First-principles data

Formula, Symmetry, Case, Method, Mean distance to the nearest neighbour [Å], Distance between the film's outermost nuclei [Å], Shortest distance between two atoms [Å]
tetragonal Al4AuCu, "I422, no. 97", "(100) facet, 12.3 Å film", PBEsol, 2.545, 10.58, 2.486
orthorhombic Ge2NiPd, "Pmn2_1, no. 31", "(100) facet, 5.3 Å film", PBEsol, 2.353, 3.543, 2.295